When Mg4MnSe5 in I-4, no. 82 is calculated with r²SCAN+rVV10, the bulk modulus K is 52 GPa. When Mg2Pd4AlSn in R-3m, no. 166 is calculated with DFT-r2SCAN, the bulk modulus K is 130 GPa.